First-principles data

Task: estimate the r²SCAN+D3(BJ) result for Hf2ZrSnS8 in Pm, #6.
Answer: volume 22.6 Å³/atom

Task: estimate the r2SCAN result for Tl2CdTiO4 in I-4, #82.
Answer: volume 18.5 Å³/atom